DFT results

compound, case, method, remark, result
TMCS/Ni(100) adsorption system with a bare substrate surface, "coverage 1.04 per nm², intact", r2SCAN+rVV10, "this method missed its lab check; at best metastable, as a reacted form is lower in r2SCAN+rVV10", "electronic adsorption energy ΔE_ads, exothermic negative -0.89 eV"
"SiHCl3 on PF3-covered, Si-terminated NiSi2(111) (PF3 coverage 1.7 nm⁻²)", 1.15 nm² cell, optB88-vdW//rev-vdW-DF2, the same calculation in rev-vdW-DF2 missed its lab check on clean surfaces, "adsorbate binding energy (negative = attractive) -0.59 eV; change in adsorbate binding energy from the clean surface (positive = weakened, negative = strengthened) -0.09 eV"
AlCl3/Al-terminated Al3Ta(110) with an F precoverage of 15.1 nm⁻², 1.4 nm² cell, r2SCAN+rVV10//rev-vdW-DF2, the same calculation in rev-vdW-DF2 missed its lab check on clean surfaces; the surface itself rearranges; the layer rearranges into a lower form than its reference; it may split as it lands; the search may have missed a lower arrangement of the layer; may include a further rebuilding of the surface, adsorbate binding energy (negative = attractive) -1.61 eV
IrCl3 adsorbed on Si-terminated IrSi(011) (axes b < a < c) precovered with 7.6 CH3 per nm², 1.57 nm² cell, optB88-vdW//rev-vdW-DF2, "the same calculation in rev-vdW-DF2 missed its lab check on clean surfaces; the layer rearranges into a higher form than its reference, and a lower one may exist; it may split as it lands", adsorbate binding energy (negative = attractive) -2.25 eV